DFT results

rev-vdW-DF2 predicts that the formation of 2 NH₂* from N₂H₄* on Rh(111) at a precoverage of 3.0 PF₃ nm⁻² (cell cross-section 1.01 nm^2) (remark: this method missed its lab check on clean surfaces' barriers) has a transition-state energy relative to the adsorbed reactant of 0.53 eV, a reverse activation barrier from the separately adsorbed products of 1.70 eV and a change in apparent activation energy relative to the clean surface, both measured from the gas phase of -0.11 eV.
r2SCAN meta-GGA gives an O atom (bonded to 3 In and 1 Zn; 2.61 Å from the defect) at an O vacancy with one H 2.5 Å away (charge -1; as H on metal; the missing O was bonded to 2 In and 2 Zn; the metals nearest to the vacant site are In at 1.6 Å, In at 1.9 Å, In at 2.5 Å, Zn at 2.5 Å and Zn at 2.8 Å) in amorphous In-Ga-Zn-O (In:Ga:Zn = 5:1:6) (remark: such values missed their lab check; a learned potential made the glass; it may ionize in a larger cell; metals trap two of the electrons, and in HSE06 such forms are almost never as stable as charge +1; includes a lasting rearrangement of the glass) a ¹⁷O quadrupole coupling C_Q (eQV_zz/h) of 2.79 MHz and a ηQ of 0.41.